Simulation summary

## 3C-silicon carbide
GFN1-xTB (tight binding) results
mixing energy relative to C and Si in the Fd-3m structure: 27.53 meV atom⁻¹